First-principles data

Within HSE06, NaSrP in #189 is found to have a calculated band gap of 2.0 eV.

spinel CoCr2O4 in Fd-3m was studied in PBE, where its density equals 5.17 g/cm³, its energy above competing phases equals 13 meV/atom and its cohesive energy equals 5.33 eV/atom. As measured, it has a density of 5.14 g/cm³ (298 K).

Within r²SCAN, TmRh3Si2 in Imma (remark: 4f moments left out) is found to have a net magnetic moment of 0.0 μB/atom.

KBa$_2$Nb$_3$O$_{10}$ in #119 was studied in PET-MAD, harmonic (on a structure that the potential relaxed and DFT didn't), where its lowest optical phonon at Γ (negative if imaginary) by a learned potential equals 40 cm⁻¹, its highest phonon at Γ without the LO shift by a learned potential equals 952 cm⁻¹, its lowest phonon among the waves that double the cell (negative if imaginary) by a learned potential equals -22 cm⁻¹, its most imaginary phonon (negative, or 0 if there is none) by a learned potential equals -22 cm⁻¹ and its top of the phonon spectrum by a learned potential equals 952 cm⁻¹.

Zr$_4$Al$_2$C$_5$ in #164 was studied in r²SCAN, where its bulk modulus equals 198 GPa.

Within r²SCAN, LuCu$_3$Mn$_4$O$_{12}$ in #204 is found to have a density of 6.86 g/cm³, a cohesive energy of 5.05 eV/atom and a states at Fermi level of 0.20 per eV per atom.

Within r²SCAN, Mn$_4$Be$_3$ in #191 is found to have a density of 5.50 g/cm³, an energy above competing phases of 91 meV/atom, a cohesive energy of 3.54 eV/atom and a states at Fermi level of 0.48 per eV per atom.

SrBiVO$_5$ in #2 was studied in r²SCAN, where its bulk modulus equals 42 GPa.

Lu2TiO5 in C2/m (gap: HSE06, wavelength: 589, thickness: 500) was studied in an independent-particle absorption spectrum (r2SCAN, shifted to HSE06's gap), where its calculated height of the onset of absorption above the band gap equals 0.30 eV, its refractive index at 589 nm equals 2.11 and its birefringence at 589 nm equals 0.042.

Within r²SCAN, TbRu2Si2 in #139 (remark: 4f moments left out) is found to have a net magnetic moment of 0.0 μB/atom.

Within r2SCAN+U+rVV10, CrF$_2$ in #148 is found to have a formation energy of -2.6 eV/atom. When CrF2 (P21/c) is measured, the formation enthalpy is -757 kJ/mol (298 K).

Within DD-r2SCANH with spin-orbit coupling, Na$_5$Tl$_2$Cl$_7$ in #65 is found to have an excess of the least direct gap over the band gap by DD-r2SCANH of 0.12 eV.

Within r2SCAN+rVV10, YbAgBi in P63mc is found to have a density of 10.66 g/cm³, an energy above competing phases of 16 meV/atom, a cohesive energy of 3.26 eV/atom and a states at Fermi level of 0.18 per eV per atom.

VWO$_4$ in #109 was studied in r2SCAN+rVV10, where its largest atomic moment equals 1.67 μB, its magnetisation equals 0.54 T, its size of the spin polarisation at Fermi level equals 100 % and its lead of parallel spins over the best other order equals 13 meV per magnetic atom.

Within r²SCAN, Ag$_6$Cr$_2$O$_9$ in #164 is found to have a calculated least direct gap of 1.17 eV.

9R Li in R-3m was studied in r²SCAN, where its net magnetic moment equals 0.0 μB/atom.